Calculated properties

| formula | case | method | remark | shortest edge of the pseudocubic cell [Å] | middle edge of the pseudocubic cell [Å] | longest edge of the pseudocubic cell [Å] |
|---|---|---|---|---|---|---|
| tetragonal (P42/nmc) ZrO2 with In on 3.12% of the cation sites and Nb on 3.12% of the cation sites | stress-free, one quasi-random Zr30InNbO64 cell | GGA-PBEsol | not checked against measurements | 5.070 | 5.070 | 5.190 |
| antipolar Pbca-HfO$_{2}$ with 6.25% of the host cations replaced by lanthanum and 6.25% by niobium | unstressed, disorder represented by a single Hf$_{28}$La$_{2}$Nb$_{2}$O$_{64}$ quasirandom cell | r²SCAN+rVV10 | not checked against measurements | 5.031 | 5.084 | 5.239 |
| co-substituted orthorhombic HfO$_{2}$ (space group Pbcn, No. 60) with cation-site occupancies of 6.25% Y and 6.25% Sc and 3.12% of the O sublattice unoccupied to balance the charge | unstressed, disorder represented by a single Hf$_{28}$Y$_{2}$Sc$_{2}$O$_{62}$ quasirandom cell | r²SCAN+rVV10 | not checked against measurements | 4.980 | 5.196 | 5.615 |
| HfO$_{2}$ in the tetragonal P42/nmc phase with 6.25% lutetium and 6.25% tantalum substitution on the cation sublattice | unstressed, disorder represented by a single Hf$_{28}$Lu$_{2}$Ta$_{2}$O$_{64}$ quasirandom cell | r²SCAN | not checked against measurements; the tetragonal cell is distorted, and is tetragonal only on average | 5.074 | 5.074 | 5.214 |
| polar orthorhombic (Pca21) Hf$_{0.5}$Zr$_{0.5}$O$_{2}$ with Y on 6.25% of the cation sites and compensating vacancies on 1.56% of the O sites | in-plane lattice fixed to the polar phase's (001) plane at -3% biaxial strain, most stable orientation of this phase, one Hf$_{15}$Zr$_{15}$Y$_{2}$O$_{63}$ special quasirandom structure | r²SCAN+rVV10 | not checked against measurements | 4.903 | 5.104 | 5.324 |
| monoclinic (P21/c) ZrO$_{2}$ where Gd and Ge occupy 6.25% and 3.12% of the cation sites and compensating vacancies occupy 1.56% of the O sites | unstressed, disorder represented by a single Zr$_{29}$Gd$_{2}$GeO$_{63}$ quasirandom cell | HSE | not checked against measurements | 5.183 | 5.210 | 5.345 |
| monoclinic (P21/c) HfO2 with Al on 18.8% of the cation sites and compensating vacancies on 4.69% of the O sites | stress-free, one quasi-random Hf26Al6O61 cell | HSE | not checked against measurements | 5.081 | 5.089 | 5.269 |
| t-phase Hf$_{0.5}$Zr$_{0.5}$O$_{2}$ (P42/nmc) doped with 12.5% Nb (cation-site basis) and 6.25% N (anion-site basis) | unstressed, disorder represented by a single Hf$_{14}$Zr$_{14}$Nb$_{4}$O$_{60}$N$_{4}$ quasirandom cell | GGA-PBEsol | not checked against measurements | 5.056 | 5.068 | 5.201 |
| P42/nmc HfO$_{2}$ containing 3.12% uncompensated V_O per O site | Hf$_{32}$O$_{62}$ cell, energetically most favorable orientation of this phase when held to the polar phase's (001) plane at -2% equibiaxial strain | r²SCAN+rVV10 | not checked against measurements | 4.915 | 5.126 | 5.187 |
| polar orthorhombic (Pca21) ZrO$_{2}$ with Al on 6.25% of the cation sites and compensating vacancies on 1.56% of the O sites | in-plane lattice fixed to the polar phase's (001) plane at -1% biaxial strain, most stable orientation of this phase, one Zr$_{30}$Al$_{2}$O$_{63}$ special quasirandom structure | r²SCAN | not checked against measurements | 5.004 | 5.112 | 5.223 |
| Hf$_{0.5}$Zr$_{0.5}$O$_{2}$:Mg (6.25 cat%) in the monoclinic P21/c phase with compensating V_O on 3.12% of sites | unstressed, disorder represented by a single Hf$_{15}$Zr$_{15}$Mg$_{2}$O$_{62}$ quasirandom cell | GGA-PBEsol | not checked against measurements | 5.120 | 5.162 | 5.284 |
| (La, Nb) co-doped monoclinic ZrO$_{2}$ (P21/c) with 6.25% La and 6.25% Nb on the cation sites | in-plane lattice fixed to the polar phase's (001) plane at +2% biaxial strain, most stable orientation of this phase, one Zr$_{28}$La$_{2}$Nb$_{2}$O$_{64}$ special quasirandom structure | GGA-PBEsol | not checked against measurements | 5.173 | 5.188 | 5.383 |